First-principles data

* amorphous Al2O3 with 7.2×10¹⁴ OH/cm², reaction O-[C4H12NSi]* + Mo(NtBu)2(NMe2)2 → O-Mo(NtBu)2(NMe2)* + [C4H12NSi]NMe2 (Mo(NtBu)2(NMe2)2 = bis(tert-butylimido)bis(dimethylamido)molybdenum) at a full inhibitor layer of bis(dimethylamino)dimethylsilane (bound by SiMe2(NMe2)2 + H* → SiC4H12N* + C2H7N; 1.8 per nm²), less one molecule per cell,, surface cell area 1.11 nm², p = 10 Pa: transition-state theory on ωB97M-V//r²SCAN+rVV10 (remark: not checked against measurements; an unconfirmed saddle; crowded by its periodic images; one patch of a glass that a learned potential made; other bonds change too; the slab has a lower form; with estimated vibrations) log10 of the rate constant of the reaction from the adsorbed state in s⁻¹ (250 °C) -5.8
* amorphous Si3N4 with 4.3 NH2 and 4.3 NH per nm², reaction [C2H3O2]* + HfI4 → I* + [C2H3O2]HfI3 at a full inhibitor layer of acetic acid (bound by AcOH + NH2* → C2H3O2* + NH3; 4.3 per nm²), 1.16 nm² cell, gas at 10 Pa: transition-state theory on optB88-vdW//r²SCAN+rVV10 (remark: not checked against measurements; its edge-sharing tetrahedra may be unusually reactive; one patch of a glass that a learned potential made; the slab has a lower form; with estimated vibrations) log10 of the rate constant of the reaction from the adsorbed state in s⁻¹ (250 °C) -13.0
* amorphous SiO2 with 4.1 OH per nm², reaction O-[C3H9Si]* + SiH(NMe2)3 → O-SiH(NMe2)2* + [C3H9Si]NMe2 (SiH(NMe2)3 = tris(dimethylamino)silane) at a full inhibitor layer of (dimethylamino)trimethylsilane (bound by SiMe3(NMe2) + H* → SiC3H9* + C2H7N; 2.8 per nm²), 1.45 nm² cell, gas at 10 Pa: transition-state theory on optB88-vdW//r²SCAN+rVV10 (remark: not checked against measurements; one patch of a glass that a learned potential made; the slab has a lower form; with estimated vibrations) log10 of the rate constant of the reaction from the adsorbed state in s⁻¹ (250 °C) -16.2
* bare W(110), reaction MoCl5 → MoCl4* + Cl* at a full inhibitor layer of thiophene (bound by thiophene → C4H4S*; 2.7 per nm²), less one molecule per cell,, 1.48 nm² cell, gas at 10 Pa: transition-state theory on rev-vdW-DF2//r²SCAN+rVV10 (remark: not checked against measurements; with estimated vibrations) log10 of the rate constant of the reaction from the adsorbed state in s⁻¹ (400 °C) 12.8
* amorphous TiO2 with 4.1×10¹⁴ OH/cm², reaction [C2H3O2]* + TiCl4 → Cl* + [C2H3O2]TiCl3* at a full inhibitor layer of acetic acid (bound by AcOH + OH* → C2H3O2* + H2O; 4.1 per nm²), less one molecule per cell,, surface cell area 1.46 nm², p = 10 Pa: transition-state theory on rev-vdW-DF2//r²SCAN+rVV10 (remark: not checked against measurements; one patch of a glass that a learned potential made; with estimated vibrations) log10 of the rate constant of the reaction from the adsorbed state in s⁻¹ (250 °C) 2.2
* a-MoO3 with 4.1 OH/nm² (Mo native oxide model), reaction O-H* + MoO2(acac)2 → O-MoO(OH)(acac)2* (MoO2(acac)2 = bis(acetylacetonato)dioxomolybdenum), surface cell area 1.46 nm², p = 10 Pa: transition-state theory on ωB97M-V//r²SCAN+rVV10 (remark: r2SCAN+rVV10 missed its lab check on sticking probabilities; an upper limit; from a constrained structure, not a true saddle; one patch of a glass that a learned potential made; with estimated vibrations) log10 of the rate constant of the reaction from the adsorbed state in s⁻¹ (250 °C) -0.2
* TiN(111) + 1 ML O (next-layer N sites) + 1/3 ML H (on O), reaction O-H* + MoO2Br2 → O-MoOBr2(OH)*, surface cell area 0.93 nm², p = 10 Pa: transition-state theory on optB88-vdW//r²SCAN+rVV10 (remark: r2SCAN+rVV10 missed its lab check on sticking probabilities; crowded by its periodic images; the adsorbed molecule is an ion) log10 of the rate constant of the reaction from the adsorbed state in s⁻¹ (250 °C) 12.4, log10 of the forward rate per site in s⁻¹, ignoring the reverse reaction (250 °C) 4.1
* amorphous WO3 slab with a surface OH density of 4.1 per nm², modeling the native oxide on tungsten, reaction O-H* + Hf(NMe2)4 → O-Hf(NMe2)3* + HNMe2 (Hf(NMe2)4 = tetrakis(dimethylamido)hafnium) at a full inhibitor layer of bis(dimethylamino)dimethylsilane (bound by SiMe2(NMe2)2 + 2 H* → SiC4H13N* + C2H7N; 2.0 per nm²), less one molecule per cell,, surface cell area 1.46 nm², p = 10 Pa: transition-state theory on optB88-vdW//r²SCAN+rVV10 (remark: not checked against measurements; from a constrained structure, not a true saddle; one patch of a glass that a learned potential made; the true top may be higher; with estimated vibrations) log10 of the rate constant of the reaction from the adsorbed state in s⁻¹ (250 °C) 0.1